Compound, Symmetry, System, Theory, Remark, Result, experiment
monoclinic Cd2Sn2Sr, P21/m, -, GGA-PBEsol, -, incompressibility 48 GPa, -
monoclinic CaIn2O6Si, Cc, (001) in-plane biaxial strain of -2.4%, HSE, -, calculated bandgap 3.91 eV, -
orthorhombic Br3CsPb, Pnma, -, GGA-PBEsol, -, incompressibility 15 GPa, bulk modulus 15.5 GPa
C8H10, P21/c, -, r²SCAN+D3(BJ), -, electron band mass 2.09 mₑ, -
tetragonal Al5NbNi2, I4/mmm, -, HSE, without LO-TO splitting, highest optical phonon frequency at Γ 374 cm⁻¹, -
YIn2AlN4, C2/m, -, PET-OMat-S (machine-learned potential), -, mean atomic volume 12.4 Å³/atom, -
rhombohedral GaGe3Mn4, R3, (10-10) in-plane biaxial strain of +2.4%, MACE-MPA-0 (machine-learned potential), -, elastic strain energy 10.10 meV/atom; average in-plane stress (tensile positive) 4.709 GPa, -
monoclinic Al5As2P2Sb, C2, -, GGA-PBEsol, -, lowest zone-center optical phonon frequency (negative if imaginary) 99.57 cm⁻¹; direction-averaged optical dielectric constant 9.749; zero-frequency electronic refractive index (directional average) 3.122, -
tetragonal Co2Pt5Sn, I4/mmm, in the Ni5Co2Sn lattice, GGA-PBEsol, -, magnetic moment per atom 0.47 Bohr magnetons per atom, -
orthorhombic Al4InNP4, Imm2, -, SOGGA11, doubtful, direction-averaged hole mass m_h (harmonic mean) 0.383 mₑ, -
trigonal Au2In2Sb, P-3m1, (0001) in-plane biaxial strain of +2%, r²SCAN, -, density of states N(E) averaged over approximately E_F ± 0.2 eV 0.394 states/eV per atom, -
Ge6O, P-31m, -, GGA-PBEsol, -, calculated bandgap 0.00 eV, -
orthorhombic AlCuNiPt, Pmmm, -, GGA-PBEsol, -, mean atomic volume 12.5 Å³/atom, -
Sc2PdCu2, I4/mmm, -, GGA-PBEsol, -, density of states N(E) averaged over approximately E_F ± 0.2 eV 0.451 states/eV per atom, -
orthorhombic InN2Sc, Pmc21, -, LDA, -, electron band mass 0.37 mₑ, -
tetragonal LaMnNSi, P4/nmm, antiferromagnetic order between adjacent (110) planes, HSE, -, magnetic moment per atom 0.00 Bohr magnetons per atom, -